Calculations on Ti2MnCdC in P4/mmm with r2SCAN (remark: doubtful: a missing or small moment may come from starting with too little spin, or none) yield a DOS within ~0.4 eV of EF of 0.698 states/eV per atom.
With PET-MAD-S 1.6 (machine-learned potential), we obtain for Ba2Rh2Zn in Immm an atomic volume of 24.3 A^3/atom.